formula	symmetry	system	functional	result
MgY2Sn9	P4/mmm	neutral H interstitial, 24-atom cell	BEEF-vdW	DOS near EF (about ±0.4 eV) 0.485 states/eV per atom
cobalt silicide Co7Si	Fm-3m	germanium replacing silicon, 1 of 4 replaced	SevenNet-0 (machine-learned potential)	substitution energy 0.65 eV
intermetallic Ni4Zn	-	(110) thin film, film thickness ~12 Å, {210}-oriented with respect to the parent cubic axes, Cu in place of the outermost Ni	hybrid DFT (HSE06)	net magnetization 0.48 Bohr magnetons per atom
Rb2AlInBi2H2	Pm	-	DFT (r2SCAN)	formation energy referenced to the P3m1 phases of RbInBiH and RbAlBiH 1.906 meV per atom